First-principles data

When a (11-20) slab of hafnium tantalum vanadium carbide (HfTaVC2) in No. 160 (6.2 Å thick film) is calculated with r²SCAN, the calculated band gap is 0.00 eV.
We ran HISS on a (10-10) slab of hafnium zirconium nitride (Hf2Zr3N4) in No. 164 (11.1 Å thick film) and found that its calculated band gap is 0.00 eV.
When a (11-20) slab of TiPtGa intermetallic in No. 194 (4.4 Å thick film) is calculated with PBEsol+DMFT, the calculated band gap is 0.00 eV.
We ran HSE06 on a (110) slab of hafnium titanium nitride (Hf4TiN5) in No. 87 (5.0 Å thick film) and found that its calculated band gap is 0.00 eV.
We ran HSE06 on a (11-20) slab of zirconium niobium aluminum carbide (Zr3NbAl2C2) in No. 156 (8.1 Å thick film) and found that its calculated band gap is 0.00 eV.
We ran r²SCAN on Ru2CuAl3 in Cmmm and found that its calculated band gap is 0.00 eV.
We ran HSE06 on the (001) surface of Co2Cu2Al in I4/mmm (21.3 Å film) and found that its calculated band gap is 0.00 eV.
When CuAlSeTe in No. 9 is calculated with HSE06, the calculated band gap is 2.18 eV.